{"formula": "(101) surface of α-cristobalite SiO2 with a single-silanol density of 4.9 nm⁻²", "case": "C atom (in C16H41N4Nb; bonded to 3 H and C; one of 9 alike) of reacted Nb(NtBu)(NEt2)3 (turned into C16H41N4Nb (with H2 from the slab, on O)), coverage 0.61 per nm²", "xc": "PBEsol ΔSCF on r2SCAN+rVV10 geometries", "remark": "not checked against measurements; other products may be lower", "core-level C 1s binding-energy shift (relative to C bonded to 3 H and C in gaseous Nb(NtBu)(NEt2)3, 1.53 Å from its heavy neighbour) [eV]": 0.46}